Computed values

When Cs$_4$Li$_2$InGaCl$_{12}$ (I4/mmm, No. 139) is calculated with PW91, the CBM effective mass is 0.63 m₀.
We ran PET-OMAD-S (machine-learned potential) on CsRbPtCl$_3$Br$_3$ (R3m, No. 160) and found that its heat of formation is -1.2 eV/atom.
When Pb$_3$S$_2$Se(11$\bar{2}$0) surface (P$\bar{3}$m1, No. 164) (8.4 Å film) is calculated with HSE06 hybrid DFT, the theoretical E$_g$ (direct) is 1.886 eV.
When KMnS2 (C2/c) is calculated with DFT-LDA, the highest spin magnetic moment among all atomic sites is 1.575 μB.
We ran DFT (PBEsol) on ordered Sc$_{0.5}$Ga$_{0.5}$N(10$\bar{1}$0) surface (R$\bar{3}$m, No. 166) (4.5 Å film) and found that its electron affinity is 3.0 eV.
We ran r2SCAN+D3(BJ) on NaLiSe (F$\bar{4}$3m, No. 216) and found that its average volume per atom is 22 A^3/atom.
When a neutral N-site vacancy (V$_\text{N}$) (site 7 of 8) in SnGe$_3$Si$_2$N$_8$ (Pm, No. 6) (28-atom cell) is calculated with DFT (PBEsol), the average outward displacement of the defect's nearest neighbors is -0.068 angstrom and the largest displacement of a host atom is 0.071 angstrom.
We ran MACE-MPA-0 (machine-learned potential) on FeTi$_2$S$_4$(001) surface (C2/m, No. 12) (10.1 Å film) and found that its E$_{surf}$ is 1.3 J/m².
We ran DFT (PBEsol) on ordered Ta$_{0.5}$Nb$_{0.5}$N (P$\bar{6}$m2, No. 187) and found that its heat of formation is -1.3 eV/atom.
When a sheet of GaS (R-3m) (3 layers) is calculated with HSE06@PBE, the electron affinity is 3.6 eV.
When ordered Sn$_{0.5}$Si$_{0.5}$O$_2$(010) surface (Cmmm, No. 65) (9.6 Å film) is calculated with PBE0@PBE, the theoretical E$_g$ (direct) is 4.120 eV.
When neutral antisite Mg on the Al sublattice (Mg$_\text{Al}$) in MgInAlO$_4$ (R3m, No. 160) (28-atom cell, from the pure elements) is calculated with PET-OMat-S (machine-learned potential), the E$_{form}$ is 2.7 eV.